{"compound": "ordered Mg₀.₄Zn₀.₄Cd₀.₂O", "space_group": "Cm", "method": "PBEsol", "E_f [eV per atom]": -1.87}
{"compound": "PbSnSe₂Te", "space_group": "R3m", "method": "rVV10", "E_f [eV per atom]": -0.28}
{"compound": "ordered Hf₀.₄Zr₀.₆S₂", "space_group": "C2/m", "system": "nanosheet, 1 layer", "method": "PET-OMAD-S+D3(BJ) (machine-learned potential)", "E_f [eV per atom]": -1.55}
{"compound": "GeSb₂Se₂Te₂", "space_group": "R3m", "method": "SevenNet-l3i5 (machine-learned potential)", "remark": "doubtful: it includes the strain energy of another functional's geometry", "E_f [eV per atom]": -0.19}
{"compound": "ZrGeSi4N8", "space_group": "Pm", "method": "PBEsol", "E_f [eV per atom]": -0.98}
{"compound": "ordered Mg₀.₂Zn₀.₂Cd₀.₆O", "space_group": "Cm", "method": "PBEsol", "E_f [eV per atom]": -1.43}
{"compound": "PdTa₂S₂Se₄", "space_group": "C2/m", "system": "nanosheet, 1 layer", "method": "PET-MAD-S 1.6 (machine-learned potential)", "remark": "doubtful: it includes the strain energy of another functional's geometry", "E_f [eV per atom]": -0.83}
{"compound": "Ti₂ZnSi", "space_group": "Pmmm", "method": "PBE", "remark": "doubtful: it includes the strain energy of another functional's geometry", "E_f [eV per atom]": -0.39}